crystal, symmetry, system, theory, remark, result
tungsten ruthenium oxide WRuO4, "P-421m, No. 113", -, optB86b-vdW, -, DOS within ~0.4 eV of E_F 0.292 states/eV per atom
ordered ZrTa0.5Nb0.5N2, "Pmm2, No. 25", "antimony dopant on a niobium site (Sb(Nb)), 1/4 substitution", PBEsol, -, DOS within ~0.4 eV of E_F 0.341 states/eV per atom
Al5CuNi4 intermetallic, "C2/m, No. 12", -, PBE, -, DOS within ~0.4 eV of E_F 0.392 states/eV per atom; alloy formation enthalpy from the C2/m parent compounds AlCu and AlNi -25.33 meV/atom
ordered PdGe0.25Si0.75, "R3, No. 146", "arsenic dopant on a germanium site (As(Ge)), 1/4 substitution", PBE, -, DOS within ~0.4 eV of E_F 0.372 states/eV per atom
anti-CdI2-type Ta2C, -, "boron dopant on a carbon site (B(C)), 1/9 substitution", PBE, "doubtful: the average over energy may be far from the value at the Fermi level itself, and can even change the other way", DOS within ~0.4 eV of E_F 0.301 states/eV per atom
Fe2Ni2AuCu, Pm, "Zn substituting for Au, 25% Zn", PBE, -, DOS within ~0.4 eV of E_F 0.862 states/eV per atom; spin polarization near the Fermi level -54.72 %; total magnetization of the cell 25.89 μB; maximum spin magnetic moment on a single atom 2.656 μB
W2MoGe2Si4, "Fmm2, No. 42", "neutral germanium-on-silicon antisite defect (Ge(Si)) (next to 4 Ge, 1 Mo, 1 Si and 4 W), 27 atoms per supercell", r2SCAN, -, DOS within ~0.4 eV of E_F 0.132 states/eV per atom
TiTa3C3, R3m, "P substituting for C (site 1 of 3), 8.33% P", r2SCAN, -, DOS within ~0.4 eV of E_F 0.379 states/eV per atom